Calculated properties

We ran SevenNet-l3i5+D3(BJ) (machine-learned potential) on Ba3Ta2O8 (space group R-3m) and found that its K0 is 71 GPa.
We ran r²SCAN+rVV10 on CInZr₂ MAX phase and found that its density of states within about 0.4 eV of the Fermi energy is 0.285 states/eV per atom.
When the (100) facet of orthorhombic GeO₄Sn (space group Cmmm) (9.8 Å thick film) is calculated with PBE0@PBE, the calculated minimum direct band gap is 2.665 eV.
We ran r2SCAN on the (100) facet of tetragonal O₂Zr (7.2 Å thick film) and found that its average distance from each atom to its closest neighbor is 2.016 Å, its separation of the film's two opposite outermost atomic planes is 5.670 Å and its minimum distance between any two atoms is 2.001 Å.
We ran r2SCAN on monoclinic S₄SnZr (space group Pc) and found that its calculated largest energy gap near the Fermi level is 0.689 eV and its calculated energy gap between occupied and unoccupied states is 0.689 eV.
We ran PBE on the (010) facet of monoclinic O₅TaV (space group P2₁/m) (3.7 Å thick film) and found that its VBM depth below vacuum is 6.95 eV.
When Cu_Au in monoclinic Au₄Ti (space group C2/m) (1-in-24 replacement) is calculated with r2SCAN (remark: doubtful), the density of states within about 0.4 eV of the Fermi energy is 0.446 states/eV per atom.
We ran PBE on MnFePtGa (space group F-43m) and found that its formation enthalpy is -0.25 eV/atom.
When the (10-11) surface of rhombohedral Bi (space group R-3m) (7.6 Å film) is calculated with r2SCAN (remark: doubtful), the density of states within about 0.2 eV of the Fermi energy is 0.156 states/eV per atom.
We ran PBE on Ru substituting for Co in CoPtCu (space group P3m1) (25% Ru) and found that its density of states within about 0.4 eV of the Fermi energy is 1.001 states/eV per atom, its spin polarization ratio near the Fermi energy is -37.96 %, its net spin magnetic moment per cell is 7.035 μB and its maximum atom-resolved spin moment is 1.760 μB.
We ran revPBE on the (110) facet of tetragonal Pb₂SSe (space group P4/mmm) (9.2 Å thick film) (remark: doubtful: it includes the strain energy of another functional's geometry) and found that its surface energy is 0.20 J/m^2.
When the (110) facet of cubic HfW (space group Pm-3m) (14.0 Å thick film) is calculated with PBEsol, the surface energy is 2.33 J/m^2.
We ran PBE on trigonal Ba₂O₉Sn₃Sr (space group P-3m1) and found that its formation enthalpy is -2.13 eV/atom.
We ran HSE06@PBE on monoclinic GeO₄Si (space group P2₁/c) and found that its calculated minimum direct band gap is 4.553 eV.
We ran PBEsol on cubic Co₂Mo (space group Fd-3m) and found that its length of lattice vector a is 6.527 Å.
When a nanosheet of trigonal BiClNb (space group P3m1) (3-layer slab) is calculated with LDA, the density of states within about 0.2 eV of the Fermi energy is 0.555 states/eV per atom.